DFT results

Crystal  Symmetry  System  measured  Method  Remark  Result
Ca1 P1 Pt1  #194  -  -  r2SCAN+rVV10  -  average volume per atom 19.7 A^3/atom
AgZnAuI4  I-4  -  -  r2SCAN  -  calculated density 5.91 g/cm³; atomisation energy per atom 2.19 eV/atom
Cu2MgTe2  P-3m1  -  -  PBE  -  average volume per atom 22.3 A^3/atom
Ca3 Ga2 Ge3 Ni1  #189  -  -  PBE  -  formation energy -0.43 eV/atom
Li3 Na1 O8 S2  #4  -  -  r2SCAN, of the electrons alone, at long wavelengths  -  RI 1.457; linear birefringence 0.008
Ag2 Bi1 Ho1 Te4  #6  -  -  HSE06  4f levels left out  theoretical minimum direct band gap 1.41 eV
LuAlCO  P-3m1  -  -  r2SCAN  -  average volume per atom 12.7 A^3/atom
B3 Na1 O5  #5  -  Na2B6O10 (phase not stated): formation enthalpy = -1094.7 kcal/mol (polycrystal, 298 K, solution calorimetry)  r2SCAN+rVV10  -  formation energy -2.51 eV/atom
Mg2ZnGa2  Fdd2  wavelength: 250, thickness: 10  -  PBEsol  -  CIELAB yellow-blue coordinate b* 0.00; CIELAB chroma C*_ab 0.00; flat-surface solar absorptance 16 %; luminous transmittance in daylight (10 nm film) 14 %; hyperbolic bandwidth 0.00 eV; ΔR between polarizations at 250 nm 11 points
Bi2 Ni1 Zr6  #189  -  -  r2SCAN  -  calculated density 8.53 g/cm³; decomposition energy ΔE_d (compound minus competing phases) -55 meV per atom; atomisation energy per atom 5.26 eV/atom; electronic DOS g(E_F) 0.72 per eV per atom
cubic Laves phase CaAl2  -  wavelength: 250, thickness: 10  -  PBEsol, for the best-conducting or the mean polarisation  -  energy of the lowest-lying plasmon mode for the most conducting or the mean polarization 12.81 eV
Be2 Cl6 Mg1  #21  -  -  r2SCAN  -  theoretical bandgap 6.32 eV
Ag1 La1 Se2  #113  -  -  r2SCAN  -  formation energy -1.50 eV/atom
Ca1 Ge2 Ir1  #71  -  -  r2SCAN  -  √⟨v_F²⟩ 3.90 10⁵ m/s; largest plasma frequency divided by the smallest 2.70
Bi1 Cs1 F4  #4  -  -  HSE06+D3  -  formation energy -2.64 eV/atom
Mg2IrH2  I4/mmm  -  -  phonons alone in r2SCAN, at 300 K  -  electron mean free path at 300 K 8.8 nm
H2 Na7 O12 P3  #31  -  -  PBEsol, for one domain at 0 K  -  absolute c-axis piezoelectric strain coefficient d_33 19.2 pC/N
H3 Li2 Pt1  #71  -  -  r2SCAN with the coupling to phonons  -  electronic specific heat coefficient γ calculated with r2SCAN 1.50 mJ/(mol K²)
Bi1 S1 Sb1 Se2  #160  -  -  r2SCAN  -  electronic contribution to the dielectric constant 16.74
Al1 H6 Li1 Rb2  #225  element: Al, hole: whole  -  r2SCAN, with a whole hole  -  Al K-edge energy at the first inflection point (full core hole) 1562.6 eV; position of the lowest-energy peak in the aluminum K-edge X-ray absorption spectrum calculated with a full 1s core hole 1563.2 eV; absorption cross-section at the first Al K-edge peak with a full core hole 0.379 Mb; position of the aluminum K-edge absorption maximum in the full core-hole (FCH) approximation 1563.2 eV
Cs1 P2 Pt3 Ru1  #139  -  -  r2SCAN  -  formation energy -0.53 eV/atom
Nb1 Rb3 Te4  #36  -  -  r2SCAN  -  electronic contribution to the dielectric constant 4.87
TaPt2  Immm  -  -  PBEsol  -  electron-phonon resistivity at 300 K 12.2 uOhm cm
Ba1 H1 Sn1  #11  -  -  r2SCAN  -  calculated density 5.22 g/cm³; decomposition energy ΔE_d (compound minus competing phases) 15 meV per atom; atomisation energy per atom 3.20 eV/atom
I3 Rh1 Te6  #167  -  -  r2SCAN+D4, averaged at 300 K  -  average hole effective mass 0.57 m_e
Sc2S3  I41/amd  no spin  Sc2S3 (Fddd): density = 2.897 g/cm³ (pycnometry), cohesive energy = 5.71 eV per atom (heats of formation)  r2SCAN+rVV10  -  calculated density 2.94 g/cm³; atomisation energy per atom 5.64 eV/atom
Mg2 Pb1  #62  -  -  r2SCAN  -  flat-surface solar absorptance 40 %; plasmonic quality factor −ε_1/ε_2 at 250 nm 1.92; optical reflectance for 250 nm light 73 %; luminous transmittance in daylight (10 nm film) 9 %; ΔR between polarizations at 250 nm 0 points
Ag1 Li1 Nb2 O6  #146  -  -  at 0 K, r2SCAN+rVV10  -  max. clamped EO coefficient r_ij 29.19 pm/V; constant-strain EO figure of merit n³r in the most favorable direction 361.2 pm/V; highest ratio of constant-strain n³r to relative permittivity along the field 12.00 pm/V
GeTe  Cmc21  -  GeTe (R3m): electronic permittivity = 36 (295 K)  r2SCAN+rVV10 with independent particles and HSE06's gap  -  independent-particle electronic dielectric constant 43.15; spread of the absorption onset energy E_onset between polarisations 0.25 eV; theoretical maximum solar cell efficiency for a film 30 nm thick 17.0 %; abs. coeff. (589 nm) 129.28 per μm
Li1 Pt1  #187  -  -  r2SCAN  -  r2SCAN resistivity of a square wire of width 8 nm at 300 K 7.7 uOhm cm
In3 O8 Sc1 Sr2  #31  -  -  r2SCAN  -  formation energy -2.59 eV/atom
CsPbClF2  P4mm  -  -  HSE06  -  theoretical minimum direct band gap 4.32 eV